Computed values

Within DFT (r2SCAN), Zr2V3Ge4 (P21/c) is found to have a mean Bader charge (Zr) of 1.41 e, a mean Bader charge (V) of 0.84 e and a mean Bader charge (Ge) of -1.33 e. Within r²SCAN with spin–orbit coupling, Fr2GaF5 (P4/mmm) is found to have a r2SCAN gap with the coupling of 5.97 eV. Sr2RhPdAl6 (R-3m) was studied in DFT (r2SCAN), where its bulk modulus equals 78 GPa. Within DFT (r2SCAN), Ba3MgGa2 (P21/c) is found to have a states at the Fermi level of 0.61 per eV per atom. Tl2Ba2CaCu2O8 (I4/mmm) was studied in r²SCAN+U, where its field gradient Vzz (Tl) equals -73.5 ×10²¹ V/m², its field gradient's asymmetry (Tl) equals 0.00, its field gradient Vzz (Ba) equals -0.94 ×10²¹ V/m², its field gradient's asymmetry (Ba) equals 0.00, its quadrupole coupling size (Ba) equals 5.36 MHz and its highest NQR line (Ba) equals 2.68 MHz. BaAg2SiO4 (I222) was studied in r²SCAN with spin–orbit coupling, where its valence spin splitting equals 0.00 meV and its conduction spin splitting equals 0.00 meV. Within DFT (r2SCAN), Rh2ZrGa (Fm-3m) is found to have an electrons per atom (filled shells, Ga 4p) of 2.3 and a band centre from the Fermi level (filled shells, Ga 4p) of -3.91 eV. Within hybrid DFT (HSE06), CsPrCdSe3 (Cmcm) (remark: 4f levels left out) is found to have a theoretical least direct gap of 2.95 eV.